Simulation summary

Cu2GaAlO4 (P-3m1) (+1% uniaxial strain along [11-20], other dimensions held) was studied in GGA-PBEsol, where its static dielectric constant ε$_{0}$ equals 10.0.
Within GGA-PBEsol, tetragonal Al$_{4}$P$_{3}$As (#121) ((001) biaxial strain, ε = -0.5%) is found to have a static dielectric constant ε$_{0}$ of 10.8.
cubic In$_{2}$Ge$_{2}$O$_{7}$ (#227) (at p = 4 GPa) was studied in GGA-PBEsol, where its static dielectric constant ε$_{0}$ equals 18.2.
When unstrained AlN (P63mc) is measured, the static permittivity is 9 (approximate). AlN (+2.4% strain applied along the [11-20] axis) was studied in GGA-PBE, where its static dielectric constant ε$_{0}$ equals 8.9.
vacancy-ordered double perovskite K2PtBr6 (Fm-3m) (+3% biaxial strain in the (001) plane, other dimensions held) was studied in LDA (remark: doubtful), where its static dielectric constant ε$_{0}$ equals 12.9.
Within GGA-PBE, hexagonal WN$_{2}$ (#187) (+2% strain applied along the [1-100] axis) is found to have a static dielectric constant ε$_{0}$ of 14.0.
monoclinic GaAlN$_{2}$ (#8) was studied in GGA-PBE, where its static dielectric constant ε$_{0}$ equals 9.7.
When unstrained WSe2 (P63/mmc) is measured, the static permittivity is 16 (in the basal plane). Within LDA, 2H-WSe$_{2}$ (#194) (under biaxial strain of +1% in the (0001) plane, other dimensions fixed) is found to have a static dielectric constant ε$_{0}$ of 13.1.
trigonal AlBN$_{2}$ (#156) was studied in AM05, where its static dielectric constant ε$_{0}$ equals 10.2.
Experimentally, unstrained GaN (wurtzite, P63mc) has a static permittivity of 9. GaN ((0001) biaxial strain, ε = +2%) was studied in GGA-PBE, where its static dielectric constant ε$_{0}$ equals 11.5.
rhombohedral ScInN$_{2}$ (#166) was studied in GGA-PBEsol, where its static dielectric constant ε$_{0}$ equals 42.9.
As measured, BaS (Fm-3m) has a static permittivity of 11.3. rock-salt BaS (Fm-3m) was studied in GGA-PBEsol, where its static dielectric constant ε$_{0}$ equals 14.7.
tetragonal SrZnAsF (#129) was studied in GGA-PBEsol (remark: doubtful), where its static dielectric constant ε$_{0}$ equals 18.2.
In the lab, KTa0.50Nb0.50O3 (alloy) shows a static permittivity of 290 (at 12.5 GHz, 350 nm film on R-plane sapphire, resonant cavity). cubic K$_{2}$TaNbO$_{6}$ (#225) (at p = 5 GPa) was studied in LDA (remark: doubtful), where its static dielectric constant ε$_{0}$ equals 353.3.
Within GGA-PBE, InGa3N4 (Pm) (remark: doubtful) is found to have a static dielectric constant ε$_{0}$ of 12.1.
In the lab, unstrained CeO2 (Fm-3m) shows a static permittivity of 21.2 (293 K, at 0.5 to 1.5 MHz). ceria (CeO$_{2}$) (+3% strain applied along the [111] axis) was studied in GGA-PBE, where its static dielectric constant ε$_{0}$ equals 32.5.
Within GGA-PBE, vacancy-ordered double perovskite Cs$_{2}$SnCl$_{6}$ ((001) biaxial strain, ε = -2%) is found to have a static dielectric constant ε$_{0}$ of 6.3.
Within GGA-PBEsol, tetragonal NaAgCl$_{2}$ (#123) is found to have a static dielectric constant ε$_{0}$ of 9.6.
monoclinic NaMgBO$_{3}$ (#15) was studied in GGA-PBE, where its static dielectric constant ε$_{0}$ equals 8.7.
Experimentally, AlF3 (R-3c) has a static permittivity of 6. Within GGA-PBE, α-AlF$_{3}$ (#167) is found to have a static dielectric constant ε$_{0}$ of 5.0.
Within GGA-PBE, Al2CS (R3m) (-3.6% biaxial strain in the (0001) plane, other dimensions held) is found to have a static dielectric constant ε$_{0}$ of 11.2.
Within LDA, cubic Rb$_{2}$S ((001) biaxial strain, ε = -3%) is found to have a static dielectric constant ε$_{0}$ of 5.7.
Within GGA-PBEsol, BaAuTeF (P4/nmm) (remark: doubtful) is found to have a static dielectric constant ε$_{0}$ of 27.4.
Na3ClI2 (P-3m1) (+3% biaxial strain in the (0001) plane) was studied in GGA-PBE, where its static dielectric constant ε$_{0}$ equals 9.5.